[CAM-B3LYP] TiBr2I2 (#65), +5.4% shear, axes [001] and [100]: computed band gap = 4.01 eV
[HSE06 hybrid DFT] Rb3KCu2Sb2 (Pm): computed band gap = 1.74 eV
[HSE12] As4Te3 (#166), keeping the As4Se3 lattice: computed band gap = 0.00 eV
[PBE0] cubic GeTe (Fm-3m) (remark: doubtful): computed band gap = 1.07 eV; vs experimental value: GeTe (amorphous): optical gap 0.52 eV (298 K, photon energy where absorption coefficient is 100 cm-1)
[DFT (PBEsol)] Hf4TiTa (#38): computed band gap = 0.00 eV
[r2SCAN meta-GGA] Ti2Ni6B (#225): computed band gap = 0.00 eV
[HSE06 hybrid DFT] RuW3Ni2Ag2Al8 (#69): computed band gap = 0.00 eV
[evGW@r2SCAN] KrF3 (P21/c): computed band gap = 8.06 eV
[HSE06 hybrid DFT] Mg4Ag2Au4InGa (#10): computed band gap = 0.00 eV
[PBEsol+D3(BJ)] Sr3Zn4Si2 (C2/m), at 1.5 GPa: computed band gap = 0.00 eV
[HISS] ZrRhGa (#187): computed band gap = 0.00 eV
[rev-vdW-DF2] K2Ru4As3P (Amm2): computed band gap = 0.00 eV
[HSE06+D3] nitrosyl chloride (#62), under 3 GPa: computed band gap = 2.68 eV
[HSE06+D3(BJ)] C13H17Br2N5O2Pt (#2) (remark: doubtful: the cell isn't fully relaxed): computed band gap = 2.96 eV
[HSE12s] V12Cu3Ni (#139): computed band gap = 0.00 eV
[HSE06+D3(BJ)] Sc2GeBr2 (#166): computed band gap = 0.34 eV
[HISS] CeNi (Cmcm), +1% uniaxial strain along [010]: computed band gap = 0.00 eV; vs experimental value: unstrained CeNi (Cmcm): band gap 0 eV (a metal, no gap)
[HSEsol] In3S (#44) (remark: doubtful: it relaxed to a cell whose proportions differ from the given one's by over 8%): computed band gap = 0.00 eV
[HSE06 hybrid DFT] Rh3Zn2Sb (#164), uniaxially strained by -2.4% along [11-20]: computed band gap = 0.00 eV
[DFT (PBEsol)] BaPd2Zn5 (#71): computed band gap = 0.00 eV
[AM05] GeSb2Se4 (#119): computed band gap = 0.00 eV
[WC] Fe2Al3Ga (#5): computed band gap = 0.17 eV
[HSE06 hybrid DFT] Ga4SSe5 (#12): computed band gap = 0.00 eV
[r2SCAN+SOC] Zr4HfC4 (I4/m): computed band gap = 0.00 eV